Calculated properties

[r2SCAN] amorphous In-Ga-O with In:Ga = 1:1, O atom (neighbours Ga at 1.82 Å (which has 4 O), Ga at 2.00 Å (4 O), In at 2.16 Å (6 O), In at 2.31 Å (6 O); 2.33 Å from the defect) at an O vacancy holding one H (charge +1; as H on metal; the missing O was bonded to 1 In and 2 Ga; nearest metals Ga at 1.9 Å, In at 2.2 Å, Ga at 2.4 Å, Ga at 2.9 Å and Ga at 3.5 Å) (remark: not checked against measurements; a learned potential made the glass; without the cell's charged background, about 0.2 eV higher per unit of positive charge; with the core hole its sign may differ): O 1s binding energy shift in the initial-state approximation, relative to the O mean in the pristine film = 0.78 eV, change in the atom's initial-state O 1s binding energy on introducing the defect = 0.61 eV
[r2SCAN+rVV10] short-circuited TiN(111)/Al0.67Sc0.33N(0001)/TiN(111) capacitor with a wurtzite film and Ti-terminated electrodes, 8 cation planes thick, ordered alloy with zigzag chains of the rarer cation, rock-salt TiN strained to fit the film, single domain, with 1/3 F added for each outermost cation at its top interface, polarized away from the top interface, at the interface that the polarization points toward (remark: not checked against measurements; the electrode is strained by up to 5.6%; an interface reacted): distance between the film's outermost cation plane and the first electrode plane = 2.61 Å, intralayer buckling of the electrode's 1st layer = 0.21 Å, QTAIM charge per unit area on the closer half of the electrode = -0.16 e/nm², mean N Bader charge (outermost N sites of the film) = -2.23 e, signed distance from the film's outermost cation plane to its outermost nitrogen atom (outward positive) = -0.53 Å
[HSE06] zinc-blende GaAs (F-43m), Na on Ga's site, charge -1, spin 1/2, about C3v symmetry, nucleus: Ga with 4 As at 2.45 to 2.46 Å, 4.2 Å from the atom with the most spin, mean of 3 alike: net spin within the atom's Voronoi cell = -0.002 electrons, s-orbital spin population in the atom's PAW sphere = -0.001 electrons, PAW-sphere p spin population of the atom = -0.002 electrons, d-orbital spin population in the atom's PAW sphere = 0.001 electrons
[r2SCAN] Ru (No. 194), defect pair of interstitial nitrogen and off-center fluorine substituting for ruthenium, supercell: 96 sites, separation: 2.47 Å, shared host neighbors: none, Ru neighbors: 3 for F, 5 for N (remark: not checked against measurements; may include binding to the vacancy beside F; the interaction reaches far, so further shells and periodic images may matter): pair binding energy (positive when binding is favorable) = 1.183 eV
[r2SCAN on HSE06 geometries] sapphire (Al2O3), C–C defect pair (CO–CO), charge +1, spin 1/2, about C1 symmetry, nucleus: C with 1 C at 1.32 Å and 3 Al at 2.04 to 2.10 Å, part of the defect, 1.32 Å from the atom with the most spin: net spin within the atom's Voronoi cell = 0.277 electrons
[r2SCAN on HSE06 geometries] zinc-blende GaP (F-43m), Si on Ga's site next to interstitial H, charge +1, spin 1/2, about C3v symmetry, nucleus: P with 1 Si at 2.24 Å and 3 Ga at 2.38 to 2.41 Å, 4.31 Å from the atom with the most spin, mean of 3 alike (remark: this charge is never the stable one): net spin within the atom's Voronoi cell = 0.021 electrons
[optB88-vdW//rev-vdW-DF2] breakdown of Co(CH2CHCH)(CO)3 already adsorbed on Co/Si-terminated CoSi2(110) into Co(CO)3* and CH2CHCH* (remark: the same calculation in rev-vdW-DF2 missed its lab check; further bonds break past the saddle): activation energy (E_a) relative to the adsorbed reactant state = 0.17 eV
[r2SCAN] amorphous oxide with a metal composition of In:Ga:Zn = 1:4:1, O atom (bonded to 1 In and 2 Ga; 2.69 Å from the defect) at an O vacancy holding two H (charge +2; as one H on metal and a hydroxyl; the missing O was bonded to 1 In, 1 Ga and 1 Zn; nearest metals Ga at 2.1 Å, Zn at 2.2 Å, In at 2.7 Å, Ga at 2.8 Å and Zn at 3.1 Å) (remark: such values missed their lab check; a learned potential made the glass): nuclear quadrupole coupling constant C_Q of ¹⁷O = 5.95 MHz, EFG asymmetry parameter η = 0.21
[r2SCAN] SiC (P63mc), Al on Si's site at the Si core of the basal 90° Shockley partial, 4H polytype, Burgers vector 1/3⟨1-100⟩, line along ⟨11-20⟩, glide plane (0001), core structure: glide set, with the single-period reconstruction, one defect per 12.3 Å of line (remark: this method missed its lab check in Si): dislocation binding energy of the defect with charge -1, positive if attractive = 0.45 eV
[HSE06-D3//r2SCAN+rVV10] CF2 adsorbed on AlN(10-10), with one NH2 on each top Al and one H on each top N, coverage 1.08 per nm², reacted: CHF2 (with H from the surface, on N) (remark: not checked against measurements; other products may be lower): E_ads for reactive adsorption from the gas phase (negative if exothermic) = -3.07 eV
[RPBE on rescaled rev-vdW-DF2 geometries] substitutional Nb impurity at a lattice site 2.4 Å beneath the (111) surface of Al (remark: the same calculation in rev-vdW-DF2 missed its lab check on pure metals): ΔE_sub (Nb from Nb(s), Al to Al(s)) = -0.77 eV, solute segregation energy (zero at the corresponding site 4.7 Å deep, negative where this site is more stable) = 0.38 eV
[PBEsol] isolated Mn adatom on Mo(110) under 3% biaxial tensile strain (remark: not checked against measurements): lowest hopping diffusion barrier = 0.307 eV
[HSE06-D3(BJ)//r2SCAN+rVV10] bare SnO2 rutile (110), etch step *OH + *OH → *O + H2O(g) (H2O forming from OH and a neighbouring OH; once the site has reacted with 2 HCl), computational cell spanning 1.29 nm² in the surface plane (remark: not checked against measurements; other bonds change too; sensitive to the slab's thickness; the initial surface may have a lower form): reaction energy (to the separated products, at the best site found) = 2.38 eV
[harmonic transition-state theory on RPBE//rev-vdW-DF2] the reaction Ir(acac)3* → Ir(CH3C(O)CC(CH3)O)(acac)2* + H* on Ir(211) precovered with 5.5 O per nm², 1.82 nm² cell, acac: acetylacetonate (remark: the layer rearranges into a higher form than its reference, and a lower one may exist; the search may have missed a lower arrangement of the layer; may be too fast, as any rise to the separated fragments isn't counted; the reactant is unbound in this method, so this means little): log10(k_f/s⁻¹) at 200 °C = 2.3, log10(k_f/s⁻¹) at 300 °C = 4.2, log10(k_f/s⁻¹) at 400 °C = 5.6
[r2SCAN+rVV10] CHF3 on the α-cristobalite SiO2(101) facet with 4.9 F atoms per nm², adsorbed as the whole molecule, 0.61 per square nanometre: shortest non-bonded adsorbate F to surface Si distance = 3.32 Å, largest adsorption-induced change in C-F bond length = 0.012 Å, largest adsorption-induced change in C-H bond length = -0.001 Å
[optB86b-vdW on r2SCAN geometries] ZrC (No. 225), Sn impurity, chemical potentials bounded by the elemental phases or spontaneous vacancy formation, competing compounds not considered (remark: not checked against measurements): Zr-rich equilibrium activation enthalpy of interstitial diffusion, with its most stable site as the zero of energy = 7.74 eV, C-rich equilibrium activation enthalpy of interstitial diffusion, with its most stable site as the zero of energy = 8.29 eV
[PBEsol] p(2×2) buckled-dimer reconstruction of clean Ge(100), band of the Ge-N stretch of N bonded to two C and Ge (the higher in wavenumber of 2 such; one mode per cell) at the reacting site after the step Hf(NEtMe)4 → Hf(NEtMe)3* + NEtMe*, cell covering 1.3 square nanometres (remark: another conformer than in r2SCAN+rVV10; the product may have lower forms): mean bond distance of the stretching bonds = 1.880 Å
[TASK on r2SCAN geometries] orthorhombic Pmc2₁ MgZnO2 with Nb at 2.6×10²¹ cm⁻³ on 12.5% of Zn sites, ordered-alloy crystal, periodically repeated neutral dopant, fixed undoped r2SCAN cell, mirror-only (m) site, no spin–orbit coupling (remark: not checked against measurements; the host is distorted throughout the cell; another form is close in energy, and other methods may prefer it): calculated mean energy of the majority-spin Nb d level in the gap relative to the VBM = 3.57 eV, calculated bottom of the majority-spin niobium d band inside the band gap above the valence-band edge = 3.55 eV, calculated top of the majority-spin Nb d level in the gap above the valence band edge = 3.58 eV, filling of the majority-spin Nb d level in the gap = 100 %, Nb weight of the majority-spin Nb d level in the band gap = 80 %
[harmonic transition-state theory on optB88-vdW//rev-vdW-DF2] reaction AlH3(N(CH3)3)* → AlH3* + N(CH3)3* on Al/Ir-terminated IrAl(110) precovered with 3.9 Al per nm², 1.02 nm² of surface per periodic cell (remark: the same calculation in rev-vdW-DF2 missed its lab check on clean surfaces' barriers; the surface itself rearranges; the barrier may be far too high, as the path may not begin at the reactant's lowest pose; only an estimate, as no saddle converged; may be too fast, as any rise to the separated fragments isn't counted): log10(k_f/s⁻¹) at 200 °C = 6.1, log10(k_f/s⁻¹) at 300 °C = 7.6, log10(k_f/s⁻¹) at 400 °C = 8.6
[r2SCAN+rVV10//rev-vdW-DF2] SiBr3N(CH3)2 adsorbed on Mo/Si-terminated tetragonal MoSi2(110) (remark: the same calculation in rev-vdW-DF2 missed its lab check on binding energies; an adsorbate has partly split): Gibbs free energy change on adsorption (harmonic) at 200 °C and 10 Pa = -0.77 eV, Gibbs free energy change on adsorption (harmonic) at 300 °C and 10 Pa = -0.50 eV, Gibbs free energy change on adsorption (harmonic) at 400 °C and 10 Pa = -0.23 eV
[r2SCAN+rVV10] β-Si3N4(0001) functionalized with NH2 at 6.0/nm² and NH at 6.0/nm², band of the bend of NH bonded to Hf and Si (one mode per cell) at the reacting site after the step N-Hf(NH2)(NEtMe)2* + NH3 → N-Hf(NH2)2(NEtMe)* + HNEtMe (earlier: Hf(NEtMe)4 binds at N-H and loses NEtMe as HNEtMe, then NH3 replaces the grafted group's NEtMe with NH2, releasing HNEtMe), cell covering 1.5 square nanometres (remark: not checked against measurements; the product may have lower forms): infrared intensity I_⊥ (per cell, field perpendicular to the surface plane) = 100 km/mol
[rev-vdW-DF2] COH adsorbed on Al/Cu-terminated θ-CuAl2(101): shortest C–Al bond length between adsorbate and surface = 1.98 Å, shortest O–Al bond length between adsorbate and surface = 1.98 Å, C–O bond length in the adsorbate = 1.52 Å, O–H bond length in the adsorbate = 1.00 Å
[a mean-field microkinetic model on optB88-vdW//rev-vdW-DF2 (worse than guessing on published processes)] Rh thermal ALD on Rh(100) (precursor: RhCp(1,3-butadiene), first reactant: O2, second reactant: H2), doses: 10 Pa for 2 s then 100 Pa for 10 s then 100 Pa for 10 s, with 5 s purges (remark: this model missed its lab check; the precursor already loosens a ligand as it lands; the model has no sink for the precursor's carbon, so any that stays limits growth; saturation is unsure, as dense layers rebuild the surface; the window has gaps): T_min of the ALD window (scan range 50–400 °C) = 50 °C
[detailed balance with unit sticking on rev-vdW-DF2] atomic I adsorbed on Al-terminated NiAl(100) (remark: this method missed its lab check on binding energies): log10 k_des (s⁻¹) at 200 °C = -21.3, log10 k_des (s⁻¹) at 300 °C = -15.2, log10 k_des (s⁻¹) at 400 °C = -10.9
[RPBE//r2SCAN+rVV10] initially bare Si(100), with buckled dimers (p(2×2)), after adsorbing 10.2 I per nm², reaction I(g) → I(surface), 1.18 nm² cell (remark: r2SCAN+rVV10 missed its lab check on metals; a rebuilt layer, which a real surface needn't reach): mean energy change of the reaction on going from zero to this coverage = -1.74 eV
[B3LYP-D4/C-PCM] third transition state in the aqueous cleavage of the Si-Ge bond of Si(OH)-Ge at a corner of a ten-atom cage cut from silicon and capped with H, as on a (111) face, with Si elsewhere (a cluster model of SiGe) by HF2⁻, 3 further explicit waters, etchant at 1 mol/L, associative path; at this point: H transfer: Si–Ge distance to the leaving group = 3.968 Å, magnitude of the imaginary frequency ν‡ = 1413 1/cm
[r2SCAN] amorphous Ga-Zn-O with Ga:Zn = 5:1, Ga atom (bonded to 5 O; 3.49 Å from the defect) at interstitial H (charge -1; as H on metal; nearest metals Zn at 1.7 Å, Ga at 1.7 Å, Zn at 2.8 Å, Ga at 3.1 Å and Ga at 3.1 Å) (remark: such values missed their lab check; a learned potential made the glass; usually not the lowest form at this charge): ⁷¹Ga quadrupole coupling constant (C_Q) = -14.5 MHz, EFG asymmetry parameter η = 0.38
[PBEsol on r2SCAN geometries] interstitially incorporated B in amorphous Ta50N32O18, inserted into the largest voids, then relaxed, average over sites (remark: the same calculation in r2SCAN missed its lab check; a learned potential made the glass; the glass settled further at some sites; single hops understate the barrier to diffusion): min E_m (single hop) = 1.13 eV, saddle-point solution energy of the lowest-barrier hop vs. bulk B = 1.21 eV
[rev-vdW-DF2//r2SCAN+rVV10] SiH3(NiPr2) on the rutile TiO2 (110) surface, bare, coverage 0.87 per nm², reacted: its Si on 1 O, rearranged, and in the adsorbate 1 Si-H bond opened and 1 N-H bond formed (remark: not checked against measurements; electrons probably enter the slab's conduction band, so it's sensitive to the cell and method; depends on the slab's thickness; other products may be lower): E_ads for reactive adsorption from the gas phase (negative if exothermic) = -2.09 eV
[r2SCAN+rVV10] Sb/W(110), single adatom at a close-packed step (remark: the slab's magnetism may be an artefact): E(step foot) − E(terrace) = -0.372 eV
[RPBE ΔSCF on r2SCAN+rVV10 geometries] pristine (001) facet of C54-type TiSi2, surface Ti atom (bonded to 8 Si, and to Cl of the adsorbate; 0.1 Å above the adsorbate-free surface's top heavy atom; one of 2 alike) beside reacted MoOCl4 (split into Cl2Mo (on Si and Ti), O (on Si and Ti) and 2 × Cl (on Ti)), at a coverage of 0.64/nm² (remark: its lab check passed, but had no case like this; the thin slab distorts; the surface is metastable, as it has a lower form; its calibration, in a metal, may not carry over; other products may be lower): Ti 2p3/2 BE (vs. E_F, one-point calibration to experiment) = 454.21 eV
[HSE06 band edges on the r2SCAN+rVV10 line-up] shorted capacitor of wurtzite Al0.67Sc0.33N (0001) on Pt(111) and under Zr-ended ZrN(111), 8 cation planes thick, ordered alloy with zigzag chains of the rarer cation, fcc Pt and rock-salt ZrN strained to fit the film, abrupt single-domain model, polarized toward the top interface (remark: this method missed its lab check): φ_Bn at the interface where P points from the electrode into the film = 2.02 eV, n-type Schottky barrier with polarisation pointing towards the interface = 0.74 eV, hole barrier height for polarization directed away from the interface = 1.90 eV, hole injection barrier at the electrode to which the polarization points = 3.18 eV